Simulation summary

Compound & Space group & Case & Method & Remark & Substitution energy [eV] \\
\hline
alpha-magnesium silver antimonide & - & Au atom occupying an Ag lattice site (9-fold site), 1 in 8 & PBEsol & - & -0.41 \\
Ru-Ni-Cu-Al compound Ru$_{2}$NiCuAl$_{4}$ & No. 8 & Fe atom occupying a Ni lattice site, 1 in 4 & r2SCAN+rVV10 & doubtful: it includes the strain energy of another functional's geometry & 1.06 \\
orthorhombic perovskite strontium zirconate & No. 62 & In atom occupying a Sr lattice site, 1 in 8 & HSE06 & - & 5.33 \\
Ti8CN3 & P-4m2 & B substituting for N (site 1 of 2), 1 in 6 & PBEsol & - & 3.97 \\
BaMgLaRuO$_{6}$ & No. 82 & Cs atom occupying a Ba lattice site, 1 in 4 & r2SCAN & not the ground state & 5.51 \\
BeZn$_{3}$S$_{4}$ (beryllium zinc sulfide) & No. 215 & Al atom occupying a Zn lattice site, 1 in 12 & r2SCAN+rVV10 & - & 1.64 \\
PtTe (platinum telluride) & No. 166 & Se atom occupying a Te lattice site, 1 in 26 & HSE06+D3(BJ) & - & 0.26 \\
beta-cadmium oxalate & - & B atom occupying a C lattice site, 1 in 8 & r2SCAN & - & -0.56 \\